DFT results

aqueous Ta-O scission with H2SO4 as the etching species (TaO(OH)2-OTaO(OH)2 cluster for Ta2O5), microsolvated by 3 additional H2O, c(preassociated etchant) = 1 mol/L, entering ligand first adds to the metal center by r2SCAN-D4/SMD//B3LYP-D4 (remark: this method missed its lab check; includes the metal's uptake of water; the metal may hold too few waters; forms with a further bridge, which can be much lower, were left out) -> G_rel of the 4th TS (Ta–O bond-breaking step, 25 °C, separated reactants as reference) -76.2 kJ/mol, relative Gibbs energy of the post-reaction complex (25 °C, separated reactants as zero) -76.6 kJ/mol
the aqueous oxidation of the Ge-Sn bond of GeF3-SnH3 (a cluster model of GeSn) by peracetic acid, 3 further explicit waters, etchant at 1 mol/L, multistep oxidation by ωB97M-V/SMD//B3LYP-D4 (remark: this method missed its lab check) -> Gibbs energy of the fourth transition state relative to the separated reactants (Sn-O forms and Sn-O breaks, 25 °C) 18.2 kJ/mol, Gibbs energy of the fourth intermediate relative to the separated reactants (with the bond broken and nothing in its place, 25 °C) 15.1 kJ/mol, Gibbs energy of the fifth transition state relative to the separated reactants (Ge-O forms and O-O breaks, 25 °C) 79.8 kJ/mol, relative Gibbs energy of the post-reaction complex (25 °C, separated reactants as zero) -371.1 kJ/mol
aqueous cleavage of the Sb-O bond of Sb(OH)2-OSb(OH)2 (a cluster model of the native oxide of a III-V compound of Sb) by acid hydrolysis with H3O⁺, 3 additional explicit H₂O, etchant at 1 mol L⁻¹, associative reaction path by ωB97M-V/C-PCM//B3LYP-D4 (remark: this method missed its lab check; no saddle was found, so a constrained structure stands in for it; in ωB97M-V/SMD it lies below a neighboring minimum, so is no barrier from that side; probably too high, as the hydronium must stay beside the bond) -> G_rel of the 4th TS (Sb–O bond-breaking step, 25 °C, separated reactants as reference) 33.0 kJ/mol
scission of the Si-N bond of SiF3-N(SiH3)2 (a Si3N4 model cluster) by HF2⁻ in aqueous solution, 3 additional explicit H₂O, etchant at 1 mol L⁻¹, associative reaction path by LC-ωPBE-D3(BJ)/SMD//B3LYP-D4 (remark: this method missed its lab check) -> G_rel of the 4th TS (Si–N bond-breaking step, 25 °C, separated reactants as reference) -42.1 kJ/mol, relative Gibbs energy of the post-reaction complex (25 °C, separated reactants as zero) -67.5 kJ/mol
aqueous cleavage of the Al-O bond of Al(OH)2(H2O)-OSi(OH)3 (a cluster model of a silicate of Al) by HF2⁻ with NH4⁺, microsolvated by 3 additional H2O, c(preassociated etchant) = 1 mol/L, entering ligand first adds to the metal center by LC-ωPBE-D3(BJ)/SMD//B3LYP-D4 (remark: this method missed its lab check; in ωB97M-V/SMD it lies below a neighboring minimum, so is no barrier from that side; includes the metal's uptake of water; the metal may hold too few waters; forms with a further bridge, which can be much lower, were left out) -> G_rel of the 4th TS (Al–O bond-breaking step, 25 °C, separated reactants as reference) -38.4 kJ/mol
the aqueous cleavage of the Si-Si bond of SiHF2-SiH3 (a cluster model of silicon) by HF2⁻, 3 further explicit waters, etchant at 1 mol/L, associative path by ωB97M-V/SMD//B3LYP-D4 (remark: this method missed its lab check; in ωB97M-V/SMD it lies below a neighboring minimum, so is no barrier from that side) -> G(TS4) − G(separated reactants) at 25 °C (TS4 involving 2 H transfers) 12.3 kJ/mol
acid hydrolysis of the Si-O bond in the silicon oxynitride cluster model Si(OSiH3)2(NH2)-OSiH3 by aqueous H3O⁺, 3 additional explicit H₂O, etchant at 1 mol L⁻¹, associative reaction path by LC-ωPBE-D3(BJ)/SMD//B3LYP-D4 (remark: this method missed its lab check) -> G_rel of the 4th TS (Si–O bond-breaking step, 25 °C, separated reactants as reference) 29.5 kJ/mol, relative Gibbs energy of the post-reaction complex (25 °C, separated reactants as zero) 12.8 kJ/mol
Si(OSiH3)2Cl–OSiH3 + H2O (aqueous Si–O cleavage, SiO2 cluster model), associative pathway in pure water, 3 extra explicit H2O by r2SCAN-D4/SMD//B3LYP-D4 (remark: this method missed its lab check) -> G_rel of the 4th TS (Si–O bond-breaking step, 25 °C, separated reactants as reference) 57.0 kJ/mol, relative Gibbs energy of the post-reaction complex (25 °C, separated reactants as zero) 23.8 kJ/mol